Simulation summary

Ti3Pb (P63/mmc), Mg substituting for Pb, under +1.2% of biaxial strain in the (0001) plane, 16.7% Mg
functional: PBEsol
density of states within about 0.4 eV of the Fermi level: 1.270 states/eV per atom

HfZrTiN3 (P3m1), neutral Zr vacancy, 24-atom cell
functional: PBEsol
density of states within about 0.4 eV of the Fermi level: 0.315 states/eV per atom

orthorhombic Al11La3 (No. 71)
functional: PBEsol
density of states within about 0.4 eV of the Fermi level: 0.382 states/eV per atom

D024 Pd3Hf (No. 194), Ta_Hf (site 1 of 2), 25% Ta
functional: LDA
density of states within about 0.4 eV of the Fermi level: 0.302 states/eV per atom

monoclinic ordered TiSnS3.5Se0.5 (No. 8)
functional: LDA
density of states within about 0.4 eV of the Fermi level: 0.258 states/eV per atom

orthorhombic Al6NbTi (No. 65)
functional: PBE
density of states within about 0.4 eV of the Fermi level: 0.335 states/eV per atom

trigonal Al2Ga2N3P (No. 156), Se_P, 1 in 4
functional: PBEsol
density of states within about 0.4 eV of the Fermi level: 0.089 states/eV per atom

NbMoAlC (P-6m2), neutral C interstitial, 32-atom cell
functional: PBE
density of states within about 0.4 eV of the Fermi level: 0.473 states/eV per atom